{"formula": "TaMnNi₅Rh", "sg": "Pmmm", "xc": "r2SCAN", "average distance d_avg from Ni to the 12 nearest atoms [Å]": 2.575}
{"formula": "RuRhNi₃", "sg": "Cm", "xc": "r2SCAN", "average distance d_avg from Ni to the 12 nearest atoms [Å]": 2.553}
{"formula": "Co₃Cu₄Ni", "sg": "Pm", "xc": "PBEsol", "average distance d_avg from Ni to the 12 nearest atoms [Å]": 2.481, "average distance d_avg from Cu to the 12 nearest atoms [Å]": 2.490}
{"formula": "Ru₅Ni₃", "sg": "C2/m", "xc": "r2SCAN", "average distance d_avg from Ni to the 12 nearest atoms [Å]": 2.606}
{"formula": "FeCoNi5Pt", "sg": "Immm", "xc": "r2SCAN", "average distance d_avg from Ni to the 12 nearest atoms [Å]": 2.535}
{"formula": "Sc4Ni3PtPd4Zn2Cd2", "sg": "Fmm2", "xc": "r2SCAN", "average distance d_avg from Ni to the 12 nearest atoms [Å]": 2.813}
{"formula": "TiNiAl₃", "sg": "Cmcm", "xc": "r2SCAN", "average distance d_avg from Ni to the 12 nearest atoms [Å]": 2.724}
{"formula": "Ta₂NiPd₃Au₂", "sg": "C222", "xc": "r2SCAN", "average distance d_avg from Ni to the 12 nearest atoms [Å]": 2.780}
{"formula": "NiPt₂Ag₅", "sg": "Cmmm", "xc": "r2SCAN", "average distance d_avg from Ni to the 12 nearest atoms [Å]": 2.799}
{"formula": "Cr₂Co₂Ni₃Pt", "sg": "Fmmm", "xc": "PBEsol", "remark": "doubtful", "average distance d_avg from Ni to the 12 nearest atoms [Å]": 2.519}
{"formula": "Fe₃Co₃NiPt", "sg": "C2/m", "xc": "PBEsol", "average distance d_avg from Ni to the 12 nearest atoms [Å]": 2.530, "average distance d_avg from Pt to the 12 nearest atoms [Å]": 2.530}
{"formula": "VNi5", "sg": "C2/m", "xc": "r2SCAN", "average distance d_avg from Ni to the 12 nearest atoms [Å]": 2.476}
{"formula": "CoPt3CuNi3", "sg": "C2", "xc": "r2SCAN", "average distance d_avg from Ni to the 12 nearest atoms [Å]": 2.619, "average distance d_avg from Cu to the 12 nearest atoms [Å]": 2.622}
{"formula": "Co21NiPt2", "sg": "Immm", "xc": "r2SCAN", "average distance d_avg from Ni to the 12 nearest atoms [Å]": 2.475}
{"formula": "FePd₈Ni₂", "sg": "C2/m", "xc": "r2SCAN", "average distance d_avg from Ni to the 12 nearest atoms [Å]": 2.690}
{"formula": "Ni₃Pd₃AgBi", "sg": "Amm2", "xc": "r2SCAN", "average distance d_avg from Ni to the 12 nearest atoms [Å]": 2.744}
{"formula": "ZrNi₅Pt₃", "sg": "Imm2", "xc": "r2SCAN", "average distance d_avg from Ni to the 12 nearest atoms [Å]": 2.654}
{"formula": "Ni₃PdCu", "sg": "Cmcm", "xc": "PBEsol", "average distance d_avg from Ni to the 12 nearest atoms [Å]": 2.530}
{"formula": "Fe₃Pt₅Ni₂", "sg": "P2/m", "xc": "r2SCAN", "average distance d_avg from Ni to the 12 nearest atoms [Å]": 2.677}
{"formula": "FeCo6Ni2", "sg": "C2/m", "xc": "r2SCAN", "average distance d_avg from Ni to the 12 nearest atoms [Å]": 2.483}
{"formula": "Fe2Ni3Pt4", "sg": "Fmm2", "xc": "PBEsol", "average distance d_avg from Ni to the 12 nearest atoms [Å]": 2.612}